We ran r2SCAN meta-GGA on Ca3Ag2Al in No. 123 and found that its Ca-3d N(EF) per eV per Ca atom is 0.59, its Ag-4d N(EF) per eV per Ag atom is 0.029 and its Al-3p N(EF) per eV per Al atom is 0.66.
We ran r2SCAN+rVV10 on Ca3RhBi3 in No. 12 and found that its Ca-3d N(EF) per eV per Ca atom is 0.32, its Rh-4d N(EF) per eV per Rh atom is 0.88, its Bi-6s N(EF) per eV per Bi atom is 0.030 and its Bi-6p N(EF) per eV per Bi atom is 0.51.